According to PBEsol, Fe3Co2Ni3 in P-4m2 has an E_form of -0.02 eV/atom.